First-principles data

We ran rev-vdW-DF2//r²SCAN+rVV10 on tetrakis(dimethylamido)hafnium adsorbed on a full inhibitor layer of 1-hexyne (bound by BuCCH → C6H9* + ½ H2; 6.3 per nm²), less one molecule per cell, on bare Ru(0001) (1.57 nm² cell) (remark: not checked against measurements) and found that its energy change on adsorption of the intact molecule (negative if bound) is -0.51 eV. When HfCl4 adsorbed on a full inhibitor layer of bis(dimethylamino)dimethylsilane (bound by SiMe2(NMe2)2 + H* → SiC4H12N* + C2H7N; 0.7 per nm²) on methylated amorphous SiO₂ with 2.8 × 10¹⁴ Si-CH₃/cm² and 1.4 × 10¹⁴ OH/cm² (SiOCH model) (1.45 nm² periodic slab model) is calculated with rev-vdW-DF2//r²SCAN+rVV10 (remark: not checked against measurements; one patch of a glass that a learned potential made; the slab may have a lower form), the energy change on adsorption of the intact molecule (negative if bound) is -0.42 eV. We ran rev-vdW-DF2//r²SCAN+rVV10 on Mo(CO)6 adsorbed on a full inhibitor layer of iodoethane (bound by EtI + H* → C2H5* + HI; 4.5 per nm²) on amorphous Al₂O₃ with 7.2 OH/nm² (1.11 nm² periodic slab model) (remark: not checked against measurements; one patch of a glass that a learned potential made; the slab has a lower form) and found that its energy change on adsorption of the intact molecule (negative if bound) is -0.49 eV. When tricarbonyl(trimethylenemethane)ruthenium adsorbed on a full inhibitor layer of trimethoxy(propyl)silane (bound by Si(nPr)(OMe)3 → SiC5H13O2* + CH2O* + ½ H2; 2.0 per nm²) on bare W(110) (1.48 nm² cell) is calculated with rev-vdW-DF2//r²SCAN+rVV10 (remark: not checked against measurements), the energy change on adsorption of the intact molecule (negative if bound) is -0.58 eV. We ran HSE06-D3(BJ)//r²SCAN+rVV10 on RuO4 adsorbed on NH₂/NH-terminated amorphous Si₃N₄ (4.3 NH₂/nm², 4.3 NH/nm²) (1.16 nm² periodic slab model) (remark: not checked against measurements; an electron probably moves on adsorption; its electronic state is in doubt; one patch of a glass that a learned potential made; the slab has a lower form) and found that its energy change on adsorption of the intact molecule (negative if bound) is -0.78 eV.